DFT results

CrSI (space group Pmmn) by r2SCANh → band gap calculated with the r2SCANh hybrid functional 1.39 eV, ΔE_g (smallest vertical gap minus band gap, r²SCANh) 0.16 eV
NaCrSnS₄ (space group Pm) by r2SCANh → band gap calculated with the r2SCANh hybrid functional 1.95 eV, ΔE_g (smallest vertical gap minus band gap, r²SCANh) 0.36 eV
LuCrSeS (space group Cm) by r2SCANh → band gap calculated with the r2SCANh hybrid functional 1.20 eV, ΔE_g (smallest vertical gap minus band gap, r²SCANh) 0.26 eV
bismuthinite (Bi2S3) (space group Pnma) by r2SCANh → band gap calculated with the r2SCANh hybrid functional 2.07 eV [measured: band gap 1.3 eV (298 K)]
NiCr₂Se₂S₂ (space group C2/m) by r2SCANh → band gap calculated with the r2SCANh hybrid functional 1.30 eV, ΔE_g (smallest vertical gap minus band gap, r²SCANh) 0.20 eV
TlCrSn₂S₆ (space group P3̄1m) by r2SCANh → band gap calculated with the r2SCANh hybrid functional 1.84 eV, ΔE_g (smallest vertical gap minus band gap, r²SCANh) 0.11 eV
LiCaFeAs₂ (space group Cmc2₁) by r2SCANh → band gap calculated with the r2SCANh hybrid functional 0.96 eV, ΔE_g (smallest vertical gap minus band gap, r²SCANh) 0.02 eV
LiCaFeN2 (space group C2/m) by r2SCANh → band gap calculated with the r2SCANh hybrid functional 1.77 eV, ΔE_g (smallest vertical gap minus band gap, r²SCANh) 0.08 eV